{"formula": "MnSb₂S₄", "sg": "P-1", "case": "point defect N(S) (site 2 of 4), on 1 of 16 sublattice sites", "xc": "r2SCAN+rVV10", "remark": "not the ground state; doubtful: the cells may differ in a second way, such as a distortion that only some of them made, so their differences needn't come from the stated change", "change in volume per atom [%]": -3.360}
{"formula": "Pb4Sn2SeTe5", "sg": "P3m1", "case": "In substituting for Sn (next to 3 Se and 3 Te), 1 in 6", "xc": "r²SCAN", "remark": "doubtful: the cell may not be fully relaxed", "change in volume per atom [%]": -0.404}
{"formula": "Ge3Te4", "sg": "R-3m", "case": "Co substituting for Ge (site 1 of 2), 1 in 12", "xc": "r2SCAN+rVV10", "remark": "doubtful: the k-mesh, or the interpolation on it, may be too coarse", "change in volume per atom [%]": 0.181}
{"formula": "CdSn₇O₈", "sg": "P4mm", "case": "point defect Au(Sn) (site 1 of 7), on 1 of 14 sublattice sites", "xc": "r2SCAN+D3(BJ)", "remark": "doubtful: the cells may differ in a second way, such as a distortion that only some of them made, so their differences needn't come from the stated change", "change in volume per atom [%]": 0.107}
{"formula": "CaH₄SeO₆", "sg": "C2/c", "case": "point defect S(O) (next to 2 H and 1 Se), on 1 of 12 sublattice sites", "xc": "r²SCAN", "change in volume per atom [%]": 3.359}
{"formula": "W₂CrSe₄Te₂", "sg": "P3m1", "case": "point defect As(Se) (site 1 of 4), on 1 of 16 sublattice sites", "xc": "r2SCAN+rVV10", "remark": "doubtful", "change in volume per atom [%]": 2.076}
{"formula": "majindeite (Mg₂Mo₃O₈)", "case": "point defect Bi(Mo), on 1 of 6 sublattice sites", "xc": "r²SCAN", "remark": "doubtful: the reference from which the result counts may be unsound", "change in volume per atom [%]": 4.837}
{"formula": "alpha-lithium nitride", "case": "point defect O(N), on 1 of 8 sublattice sites", "xc": "r²SCAN", "remark": "doubtful", "change in volume per atom [%]": -0.721}
{"formula": "RbNa2TaSe4", "sg": "I-42m", "case": "P substituting for Se, 1 in 16", "xc": "GGA-PBEsol", "remark": "doubtful: the cells may differ in a second way, such as a distortion that only some of them made, so their differences needn't come from the stated change", "change in volume per atom [%]": -5.974}
{"formula": "In₆AsSb₅", "sg": "P4mm", "case": "point defect Cd(In) (next to 2 In and 8 Sb), on 1 of 12 sublattice sites", "xc": "r²SCAN", "change in volume per atom [%]": -2.548}
{"formula": "Mn2CoGe", "sg": "F-43m", "case": "Ru substituting for Co, 1 in 8", "xc": "r²SCAN", "remark": "doubtful: the cells may be in different spin or electronic states, so their differences needn't come from the stated change", "change in volume per atom [%]": -1.329}
{"formula": "Mg3LaAl8", "sg": "P3m1", "case": "Ge substituting for Al (site 1 of 4), 4.17% Ge", "xc": "r²SCAN", "change in volume per atom [%]": -0.065}
{"formula": "TiS₃ (titanium trisulfide)", "sg": "P2₁/m", "case": "point defect Re(Ti), on 1 of 8 sublattice sites", "xc": "r2SCAN+D3(BJ)", "remark": "doubtful", "change in volume per atom [%]": -0.597}